When an ordered monolayer of the phosphonic acid C18H39O3P (R-PO(OH)2 → RPO3H* + ½ H2, R = octadecyl) on pristine (111) facet of Pd (3.81 molecules per nm², 1 per cell) is calculated with BEEF-vdW on rev-vdW-DF2 geometries (remark: this kind of calculation missed its lab check; r2SCAN+rVV10's magnetism here may be an artefact; such changes were mostly too negative), the work function difference (coated minus uncoated) is -0.98 eV. We ran DFT (r2SCAN) on the Ru(0001)/β-Si3N4(0001) CSL heterointerface containing Ge (one solute atom per 1.58 nm², matched at 25:3 surface cells, rotated by 30°, Si3N4 strained by 2.6% and 2.6%) (remark: not checked against measurements; an idealized interface, with no sites tried inside the Si3N4) and found that its impurity segregation energy from substitutional solution in bulk ruthenium, energetically most favourable site (negative if bound) is -1.30 eV. When the complex formed by a Zn dopant on a Ga site and a Sc dopant on a Ga site in hexagonal gallium nitride (charge 0, spin 1/2, about Cs symmetry, nucleus: Ga with 4 N at 1.94 to 1.95 Å, 4.43 Å from the atom with the most spin, mean of 2 alike) is calculated with r2SCAN on HSE06 geometries (remark: the sign means little, as η is near 1), the ⁶⁹Ga quadrupole coupling constant is -2.32 MHz. We ran RPBE//rev-vdW-DF2 on cleavage of SiHCl3* into SiCl3* + H* on a tetragonal MoSi2(112) slab terminated by Si and pre-covered by 2.4 (CH3)3CN per nm² (1.65 nm² cell) (remark: the barrier may be too low, as DFT didn't follow the whole path) and found that its saddle-point energy with respect to the gaseous reactant is 1.23 eV. When SiClI2 on a NiSi(010) surface terminated by both Ni and Si atoms (indexed with b < a < c) is calculated with rev-vdW-DF2, the net atoms-in-molecules (AIM) charge of the adsorbate is -0.30 e, the ΔΦ (after minus before adsorption) at one adsorbate per 1.16 nm² is -0.25 eV and the wavenumber of the stiffest harmonic adsorbate mode is 511 1/cm. When an Au dopant on a Zn site in Zn4SeS3 (P-43m, No. 215) (an ordered alloy, with the pure elements as reservoirs) is calculated with r2SCAN with HSE06 band edges (remark: not checked against measurements), the formation energy for E_F in the middle of the band gap is 2.56 eV and the stable charge state q at midgap E_F is -1 e. When an ordered monolayer of the phosphonic acid C12H27O3P (R-PO(OH)2 → RPO3H* + ½ H2, R = dodecyl) on bare Ti(0001) (3.37 molecules per nm², 1 per cell) is calculated with r2SCAN+rVV10 on rev-vdW-DF2 geometries (remark: not checked against measurements; r2SCAN+rVV10's magnetism here may be an artefact; without spin, though the layer may be magnetic), the per-molecule reaction energy ΔE_r (from the uncoated surface and gaseous reactant, ΔE_r < 0 favorable) is -5.11 eV. When the complex formed by a substitutional N dopant and a substitutional Mg dopant in carbon (Fd-3m, No. 227) (charge 0, spin 1/2, about Cs symmetry, nucleus: C with 3 C at 1.48 to 1.49 Å and 1 Mg at 1.87 Å, with the most spin) is calculated with hybrid DFT (HSE06), the isotropic HFCC for ¹³C is 71.9 MHz, the dipolar part of the ¹³C hyperfine interaction, (A∥ − A_iso)/2 is 59.3 MHz, the integrated spin magnetization in the atom's Voronoi volume is 0.478 electrons, the s-projected spin magnetization within the atom's PAW sphere is 0.021 electrons and the N_p↑ − N_p↓ in the atom's PAW sphere is 0.320 electrons. When the aqueous conversion of [PbBr(H2O)4]⁺ (roughly square pyramidal, singlet) to [PbBr(H2O)3]⁺ (seesaw, singlet) (balanced by liquid water) is calculated with ωB97M-V/SMD//B3LYP-D4 with no outer waters (remark: not checked against measurements), the Gibbs energy change under standard-state conditions at 25 °C is -7.5 kJ mol⁻¹. We ran PBEsol + Landauer transport on the fcc Ir Σ9 (221)[1-10] symmetrical tilt grain boundary containing Ru (substituting for Ir, 2.25 solute atoms per nm²) (remark: the same calculation in r2SCAN missed its lab check on pure metals' clean boundaries; may not be converged) and found that its segregation-induced change in GB specific resistance is 0.021 fΩ m², its resistance-area product is 0.631 fΩ m², its average probability of electron reflection is 55.5 % and its Landauer conductance per unit area is 0.8795 ×10¹⁵ S/m². When the reaction Si-Si + HCl → Si-Cl + H-Si of one molecule with one Si-Si bond in hydrogenated amorphous silicon, with 10% H (modelled as H12Si108) (at one 2.41 Å bond picked as typical, with the attacked Si bonded to 4 Si, and the leaving Si to 4 Si at angles of 90°, 107° and 118° to the bond) is calculated with rev-vdW-DF2 on r2SCAN+rVV10 geometries (remark: barely checked against measurements; a learned potential made the glass; other bonds change too; probably about 0.2 eV too low, to judge by coupled cluster on molecules; the highest of 2 saddles), the ΔE‡ relative to the molecule's lowest minimum beside the bond is 0.12 eV. When gaseous CdBr (name: cadmium monobromide) is calculated with G0W0@ωB97X-D3(BJ)//ωB97X-D3(BJ) (remark: not checked against measurements), the ionization energy of occupied level 1, counted from the highest, degenerate levels grouped is 8.4 eV, the ionization energy of occupied level 2, counted from the highest, degenerate levels grouped is 10.1 eV, the ionization energy of occupied level 3, counted from the highest, degenerate levels grouped is 11.1 eV, the ionization energy of occupied level 4, counted from the highest, degenerate levels grouped is 11.8 eV, the ionization energy of occupied level 5, counted from the highest, degenerate levels grouped is 18.7 eV and the ionization energy of occupied level 6, counted from the highest, degenerate levels grouped is 18.9 eV. When an O atom (bonded to 3 In; 3.05 Å from the defect) at an O vacancy (charge 0; the missing O was bonded to 3 In and 1 Ga; nearest metals Ga at 1.7 Å, In at 1.9 Å, In at 2.4 Å, In at 2.9 Å and In at 3.5 Å) in amorphous InGaZnO_x (In/Ga/Zn molar ratio 10/1/1) is calculated with LAK on r2SCAN geometries (remark: such values missed their lab check; a learned potential made the glass), the ¹⁷O C_Q is 3.80 MHz. When a free-standing (01-12) film of 8 cation layers cut from α (corundum, R-3c) Al2O3 (indexed on a 4.8 × 4.8 × 13.0 Å cell, 2×2 cell, bare, doped with 2 Mg for Al and 1 O vacancy per 97 Å² cell, dopants in the second cation layer) is calculated with LDA on r2SCAN+rVV10 geometries (remark: the same calculation in r2SCAN+rVV10 missed its lab check; includes a move of the O vacancy to the surface), the segregation energy from the film center, negative if favorable is -0.858 eV per Mg. When the reaction of adsorbed NH3 with adsorbed F to give adsorbed NH2 and adsorbed HF on Mo(321) pre-covered with 10.8 F atoms per nm² (1.11 nm² cell) is calculated with optB88-vdW//rev-vdW-DF2 (remark: the same calculation in rev-vdW-DF2 missed its lab check on clean surfaces' barriers; a lower minimum lies just before the saddle), the activation energy relative to the separately adsorbed reactants is 0.99 eV. We ran DD-PBE0 on HSE06 geometries on a substitutional Cu dopant in diamond-cubic germanium (at the measured lattice, charge 0, spin 1/2, about Cs symmetry) (remark: probably depends on the cell's size; sensitive to the k-mesh) and found that its sum of Cu atomic spin populations is 0.11 electrons and its sum of Ge atomic spin populations is 0.89 electrons. We ran ωB97M-V//r2SCAN+rVV10 on the reaction Ni* + 2 Htfac(g) → Ni vacancy holding 2 H + Ni(tfac)2(g) (tfac = trifluoroacetylacetonate) at a top Ni atom (originally bonded to 5 O) on clean (100) surface of NiO (1.38 nm² cell) (remark: r2SCAN+rVV10 missed its lab check on which materials etch; another spin state is close in energy) and found that its ΔE_rxn per atom removed (overall reaction) is 0.28 eV. When the complex formed by a Ti dopant on a Hf site and a F dopant on an O site in baddeleyite-type hafnia (charge -1, spin 1, on the O site with 3 Hf at a mean 2.08 Å, about C1 symmetry, nucleus: Ti with 6 O at 2.13 to 2.34 Å and 1 F at 2.22 Å, part of the defect and with the most spin) is calculated with r2SCAN on HSE06 geometries (remark: transition-metal guests' couplings missed their lab check; the orbital term is left out, and may be large; in a test radical the isotropic part was over 25% off the all-electron value), the ⁴⁷Ti anisotropic hyperfine coupling b (A∥ = a + 2b) is -2.99 MHz. We ran r2SCAN ΔSCF on r2SCAN+rVV10 geometries on a C atom (bonded to 3 H and N; one of 6 alike) of intact adsorbed SiH(NMe2)3 on hydroxylated monoclinic ZrO2(-111) surface (4.5 bridging OH/nm²) (coverage 0.75 per nm²) (remark: not checked against measurements; a bond of the surface opens) and found that its C 1s core-level shift (CLS) referenced to C with 3 H and one N as bonded neighbors in the free tris(dimethylamino)silane (3DMAS) molecule is -0.59 eV, its C 1s core-level shift in the initial-state approximation, referenced to C bonded to 3 H and N in gaseous HSi(NMe2)3 is 0.59 eV and its final-state (screening) part of the C 1s shift relative to C bonded to 3 H and N in gaseous SiH(NMe2)3 is -1.18 eV. We ran r2SCAN+rVV10//rev-vdW-DF2 on the reaction NiH(tmeda)Cl* → Ni(tmeda)Cl* + H* on Ni(111) (tmeda: tetramethylethylenediamine) (remark: the same calculation in rev-vdW-DF2 missed its lab check) and found that its activation barrier relative to the adsorbed reactant is 0.21 eV. When the gas-phase oxygen transfer Co(CH2CHCH2)(CO)2 + N2O → CoO(CH2CHCH2)(CO)2 + N2 is calculated with r2SCAN-D4//ωB97X-D3(BJ) (ωB97X-V for some structures) (remark: the same calculation in ωB97M-V missed its lab check on activation energies; spin-contaminated; a far lower saddle may exist), the Δ‡H at 298 K (singlet PES, referenced to separated reactants) is 124.0 kJ mol⁻¹. When a Zn atom (neighbours O at 1.93, 1.95, 1.96 and 2.04 Å; nearest metal Zn at 2.82 Å; 4.26 Å from the defect) at an O vacancy (charge +1; the missing O was bonded to 4 Zn; nearest metals Zn at 1.8 Å, Zn at 2.1 Å, Zn at 3.1 Å, Zn at 3.2 Å and In at 3.4 Å) in amorphous InGaZnO_x (In/Ga/Zn molar ratio 1/1/4) is calculated with LAK on r2SCAN geometries (remark: not checked against measurements; a learned potential made the glass; it may ionize in a larger cell; the isotropic part lacks core polarization; this form is never the stable one in HSE06), the a_iso(⁶⁷Zn) is 7.2 MHz, the principal ⁶⁷Zn hyperfine coupling constant of smallest magnitude is 6.6 MHz, the intermediate-magnitude principal value of the ⁶⁷Zn hyperfine tensor is 7.0 MHz and the largest-magnitude principal value of the ⁶⁷Zn hyperfine tensor is 7.9 MHz. We ran optB86b-vdW on r2SCAN geometries on interstitial Cd in NiSi2 (Fm-3m) (remark: not checked against measurements; it pushes an atom of Si off its site) and found that its dissolution energy of Cd, referenced to bulk Cd is 4.41 eV. We ran CCSD(T)//ωB97X-D3(BJ) on the gas-phase ion-pair formation e⁻ + MgCl(NEt2) → Mg(NEt2)⁺ (rearranged) + Cl⁻ + e⁻ (remark: not checked against measurements) and found that its thermodynamic energy threshold E_thr at 0 K is 7.94 eV.